With AM05, we obtain for the (100) face of orthorhombic MoNb (space group Cmmm, no. 65) (t$_{film}$ = 4.8 Å) (remark: doubtful: it includes the strain energy of another functional's geometry) a surface formation energy of 3.37 J/m2.
Calculations on the (110) surface of B2 MgSc (space group Pm-3m) (10.1 Å film) with r²SCAN+rVV10 yield a surface formation energy of 1.27 J/m2.
With DFT-PBEsol, we obtain for the (11$\bar{2}$0) face of rhombohedral ZnSiN$_{2}$ (space group R$\bar{3}$m, no. 166) (t$_{film}$ = 7.1 Å) a surface formation energy of 2.35 J/m2.
With DFT-PBE, we obtain for the (110) face of cubic SnAuNi$_{2}$ (space group Fm$\bar{3}$m, no. 225) (t$_{film}$ = 4.3 Å) (remark: doubtful: it includes the strain energy of another functional's geometry) a surface formation energy of 0.90 J/m2.